{"compound": "wurtzite AlN", "space_group": "P63mc", "system": "Ga on Al's site next to interstitial N, charge +2, spin 1/2, about C1 symmetry, nucleus: Al with 5 N at 1.85 to 2.27 Å, 1.94 Å from the atom with the most spin", "method": "HSE06", "remark": "the isotropic part lacks core polarization", "²⁷Al Fermi contact coupling A_iso [MHz]": 3.81, "b(²⁷Al) = (A∥ − A_iso)/2 [MHz]": 3.47}
{"compound": "α-alumina", "system": "niobium replacing aluminum (NbAl), charge 0, spin 1, about C3 symmetry, nucleus: Al with 6 O at 1.84 to 2.01 Å, 2.78 Å from the atom with the most spin", "method": "PBEsol on HSE06 geometries", "remark": "the isotropic part lacks core polarization", "²⁷Al Fermi contact coupling A_iso [MHz]": -1.29, "b(²⁷Al) = (A∥ − A_iso)/2 [MHz]": 0.55}